Simulation summary

1. CuRbO<sub>2</sub>(100) surface (#63), t<sub>film</sub> = 7.3 Å: SevenNet-l3i5 (machine-learned potential) surface energy per unit area 0.22 J/m2
2. ordered GaP<sub>0.2</sub>As<sub>0.6</sub>Sb<sub>0.2</sub>(11-20) surface (#160), t<sub>film</sub> = 8.1 Å: GAM (remark: doubtful: it includes the strain energy of another functional's geometry) surface energy per unit area 0.39 J/m2
3. Zr5S2 (C2/c), (001) surface, 6.4 Å film: PBEsol surface energy per unit area 1.74 J/m2
4. SnZr<sub>2</sub>(101) surface (#140), t<sub>film</sub> = 10.9 Å: optB88-vdW (remark: doubtful: it includes the strain energy of another functional's geometry) surface energy per unit area 1.57 J/m2
5. GaInNSb(100) surface (#31), t<sub>film</sub> = 5.7 Å: MACE-MPA-0 (machine-learned potential) surface energy per unit area 0.38 J/m2
6. Ga<sub>3</sub>V(100) surface (#139), t<sub>film</sub> = 9.2 Å: WC (remark: doubtful: it includes the strain energy of another functional's geometry) surface energy per unit area 1.58 J/m2
7. MnCu2Ga (Fm-3m), (110) surface, 6.2 Å film: PBEsol surface energy per unit area 1.59 J/m2
8. aragonite (CaCO<sub>3</sub>), (001)-oriented surface, t<sub>film</sub> = 15.9 Å: r2SCAN+D3(BJ) surface energy per unit area 0.87 J/m2; vs measured: CaCO3 (R-3c): surface energy 0.23 J/m² (single crystal, 298 K)
9. GaFrS<sub>2</sub>(100) surface (#15), t<sub>film</sub> = 10.3 Å: PET-MAD-S 1.6+D3(BJ) (machine-learned potential) surface energy per unit area 0.29 J/m2
10. CrGeO<sub>4</sub>(110) surface (#109), t<sub>film</sub> = 6.6 Å: CHGNet 0.3.0 (machine-learned potential) surface energy per unit area 0.69 J/m2
11. In<sub>3</sub>Se<sub>4</sub>(110) surface (#12), t<sub>film</sub> = 11.4 Å: r2SCAN+SOC (remark: doubtful: it includes the strain energy of another functional's geometry) surface energy per unit area 0.24 J/m2
12. Co<sub>3</sub>Nb<sub>2</sub>Ge(10-10) surface (#194), t<sub>film</sub> = 12.6 Å: r2SCAN surface energy per unit area 2.89 J/m2
13. Sr<sub>3</sub>SiCl<sub>2</sub>(100) surface (#71), t<sub>film</sub> = 12.2 Å: PET-MAD-S 1.6 (machine-learned potential) surface energy per unit area 0.43 J/m2
14. LaAl3O6 (C2/c), (001) surface, 8.2 Å film: MACE-MPA-0 (machine-learned potential) surface energy per unit area 1.52 J/m2
15. Sc3Hf2N4 (C2/m), (001) surface, 6.7 Å film: r2SCAN surface energy per unit area 2.18 J/m2
16. NbSmNaKO<sub>5</sub>(100) surface (#129), t<sub>film</sub> = 5.6 Å: PBEsol surface energy per unit area 0.74 J/m2
17. ZnMg<sub>2</sub>O<sub>3</sub>(010) surface (#65), t<sub>film</sub> = 19.1 Å: PBEsol surface energy per unit area 0.89 J/m2
18. Ag2Cu7 (I4/mmm), (110) surface, 7.7 Å film: SevenNet-0 (machine-learned potential) surface energy per unit area 1.21 J/m2
19. BiCa<sub>2</sub>F(001) surface (#14), t<sub>film</sub> = 3.4 Å: PET-MAD-S 1.6+D3(BJ) (machine-learned potential) surface energy per unit area 0.57 J/m2
20. Y<sub>5</sub>LaAs<sub>6</sub>(010) surface (#12), t<sub>film</sub> = 6.2 Å: optB88-vdW (remark: doubtful: it includes the strain energy of another functional's geometry) surface energy per unit area 1.62 J/m2
21. SnAgNi<sub>2</sub>(010) surface (#40), t<sub>film</sub> = 9.6 Å: PET-OMat-S (machine-learned potential) surface energy per unit area 0.87 J/m2
22. Sc<sub>2</sub>Te<sub>3</sub>(100) surface (#70), t<sub>film</sub> = 8.1 Å: mBEEF (remark: doubtful: it includes the strain energy of another functional's geometry) surface energy per unit area 0.62 J/m2
23. Rb5H3Cl2 (C2/m), (100) surface, 18.7 Å film: r2SCAN surface energy per unit area 0.26 J/m2
24. Be<sub>2</sub>SrN<sub>2</sub>(100) surface (#140), t<sub>film</sub> = 5.6 Å: r2SCAN surface energy per unit area 2.12 J/m2